When SnMoN2 [Pbca, No. 61] is calculated with r2SCAN+rVV10, the volume is 14.0 Å³/atom.